First-principles data

Compound & Space group & System & Method & Result \\
\hline
Sn$_{2}$Si$_{9}$C & P3m1 & substitutional Ga impurity at the Si site (site 6 of 9), 1 out of 27 & MACE-MPA-0 (machine-learned potential) & substitution energy 0.31 eV \\
YSc$_{2}$Cu & Cmcm & - & PBEsol & lowest optical phonon at the zone centre (negative if imaginary) 74.12 cm⁻¹ \\